Simulation summary

InRu2Nb2 (Cmcm) by r²SCAN → resistivity times mean free path along worst axis 87.9 ×10⁻¹⁶ Ω m²
Ni7HfAs2 (I4/mmm) by r²SCAN → resistivity times mean free path along worst axis 25.9 ×10⁻¹⁶ Ω m², spin polarisation of current 3 %
In4ZnBa (Cmcm) by r²SCAN → resistivity times mean free path along worst axis 26.1 ×10⁻¹⁶ Ω m²
uranium oxytelluride (P4/nmm) by r²SCAN → resistivity times mean free path along worst axis 205 ×10⁻¹⁶ Ω m², spin polarisation of current 35 %
Ga2Zn2Sr (I4/mmm) by r²SCAN → resistivity times mean free path along worst axis 14.0 ×10⁻¹⁶ Ω m²
ScPt6Zn5 (Cmmm) by r²SCAN → resistivity times mean free path along worst axis 21.2 ×10⁻¹⁶ Ω m²
Pt2IrSb6 (P-31m) by r²SCAN → resistivity times mean free path along worst axis 35.5 ×10⁻¹⁶ Ω m²
FeCrIrO6 (P-31c) by r2SCAN+U → resistivity times mean free path along worst axis 235 ×10⁻¹⁶ Ω m², spin polarisation of current 100 %
GaPt2La (P6_3/mmc) by r²SCAN → resistivity times mean free path along worst axis 18.7 ×10⁻¹⁶ Ω m²
SrCaNiSi (R3m) by r2SCAN+rVV10 → resistivity times mean free path along worst axis 60.7 ×10⁻¹⁶ Ω m²
BaZnGaGe2 (I-4m2) by r²SCAN → resistivity times mean free path along worst axis 82.1 ×10⁻¹⁶ Ω m²
AlRh6Cr5 (Immm) by r²SCAN → resistivity times mean free path along worst axis 22.0 ×10⁻¹⁶ Ω m²
GaCu5La12 (Immm) by r²SCAN → resistivity times mean free path along worst axis 29.1 ×10⁻¹⁶ Ω m²
BaIn4Sn2 (Cmmm) by r²SCAN → resistivity times mean free path along worst axis 24.1 ×10⁻¹⁶ Ω m²
SnInHf4 (Cmmm) by r²SCAN → resistivity times mean free path along worst axis 24.7 ×10⁻¹⁶ Ω m²
ZnZr5Sb9 (P4/n) by r²SCAN → resistivity times mean free path along worst axis 113 ×10⁻¹⁶ Ω m²